Computed values

orthorhombic ordered Hg₀.₅Mg₀.₅S₀.₂₅Te₀.₅Se₀.₂₅ [Amm2], on the lattice of Cd2Mg2STe2Se
functional: r²SCAN
mean distance to the nearest neighbour: 2.610 Å
mean distance from the Hg site to its 4 nearest neighbours: 2.732 Å

trigonal KTlS [P3m1], on the lattice of RbTlS
functional: r²SCAN
mean distance to the nearest neighbour: 2.965 Å
mean distance from the K site to its 3 nearest neighbours: 3.091 Å

CuAu-ordered Ga₀.₅Al₀.₅As [P4̄m2], -2.25% biaxial strain in the (100) plane, other dimensions held
functional: r²SCAN
mean distance to the nearest neighbour: 2.412 Å
shortest distance from As to its first shell of neighbours: 2.410 Å
longest distance from As to its first shell of neighbours: 2.430 Å

orthorhombic ordered Sn₀.₅Si₀.₅PbO₄ [Immm], on the lattice of SnGe2SiO8
functional: HSE06
mean distance to the nearest neighbour: 1.795 Å
mean distance from the Pb site to its 6 nearest neighbours: 2.003 Å

rhombohedral Cu₃TaS₃Te [R3m], +1.12% shear strain between [0001] and [1-100]
functional: HSE06
mean distance to the nearest neighbour: 2.358 Å
shortest distance from Cu to its first shell of neighbours: 2.347 Å
longest distance from Cu to its first shell of neighbours: 2.872 Å

Ti2AlC [R-3m], -1.5% biaxial strain in the (11-20) plane, other dimensions held
functional: r²SCAN
mean distance to the nearest neighbour: 2.270 Å
shortest distance from C to its first shell of neighbours: 2.080 Å
longest distance from C to its first shell of neighbours: 2.097 Å

tetragonal ordered GaP₀.₂₅As₀.₅Sb₀.₂₅ [P4̄2m], on the lattice of Al4PAs2Sb
functional: r²SCAN
mean distance to the nearest neighbour: 2.455 Å
mean distance from the Ga site to its 4 nearest neighbours: 2.492 Å

rhombohedral Li₇TaO₆ [R3], +2.4% uniaxial strain along [0001], other dimensions held
functional: r²SCAN
mean distance to the nearest neighbour: 1.928 Å
shortest distance from O to its first shell of neighbours: 1.868 Å
longest distance from O to its first shell of neighbours: 2.080 Å